DFT results

* CsCl-type AlCo: WC density of states within about 0.2 eV of the Fermi energy 0.495 states/eV per atom, mean Fermi speed 3.055 10⁵ m/s, relative energy E_rel (reference: P213 structure) -173.4 meV/atom
* ZrRu3N4 (Cmmm): DFT-PBEsol density of states within about 0.2 eV of the Fermi energy 0.917 states/eV per atom
* Sn₂Ca₃BaSb₄ (C2, #5), 1 GPa: DFT-PBEsol density of states within about 0.2 eV of the Fermi energy 0.377 states/eV per atom
* Sn₂AgNi (P2₁/m, #11), in the unit cell of NiCuSn₂: HSE12s density of states within about 0.2 eV of the Fermi energy 0.261 states/eV per atom
* HfZr3N4 (C2/m), +0.75% uniaxial strain along [100]: DFT (LDA) density of states within about 0.2 eV of the Fermi energy 0.315 states/eV per atom
* CuAuPt₄Co₂ (P4mm, #99): OFR2 density of states within about 0.2 eV of the Fermi energy 0.826 states/eV per atom, spin polarization near EF -46.48 %, largest local magnetic moment (spin contribution) 1.982 Bohr magnetons
* Al₆Ag₂NiMo (Amm2, #38): vdW-DF-cx density of states within about 0.2 eV of the Fermi energy 0.336 states/eV per atom
* Ta4Mn (I4/m): DFT-HSE06 density of states within about 0.2 eV of the Fermi energy 0.597 states/eV per atom, polycrystalline shear modulus in the Voigt-Reuss-Hill approximation 83.07 GPa, E_VRH 221.0 GPa, elastic tensor component C11 317.2 GPa, elastic tensor component C12 163.3 GPa, elastic tensor component C13 166.3 GPa
* PbO₂ (Fm-3m, #225), 1.5 GPa: GW (G0W0 from PBEsol) density of states within about 0.2 eV of the Fermi energy 0.279 states/eV per atom, mean Fermi speed 2.206 10⁵ m/s
* Ge₂Si (I4/mmm, #139): DFT-r2SCAN density of states within about 0.2 eV of the Fermi energy 0.412 states/eV per atom, mean Fermi speed 12.44 10⁵ m/s, elastic tensor component C11 58.87 GPa, elastic tensor component C12 71.56 GPa, elastic tensor component C13 60.65 GPa, elastic tensor component C33 80.10 GPa
* Au₄RhSc₅ (P4/mmm, #123): vdW-DF-C09 density of states within about 0.2 eV of the Fermi energy 0.735 states/eV per atom
* Al₂MoTa₂W₃ (Pm, #6): HSE12s density of states within about 0.2 eV of the Fermi energy 0.361 states/eV per atom